DFT results

We ran HISS on an O vacancy with added F near the interface of orthorhombic Hf0.5Zr0.5O2(100) on amorphous SiO2 (orthorhombic Hf0.5Zr0.5O2 side, distance to interface 1 = 0.7 Å) (remark: one site in one model; the same calculation in HSE06 missed its lab check) and found that its transition level above valence band of orthorhombic Hf0.5Zr0.5O2 (+1/0) is 6.03 eV.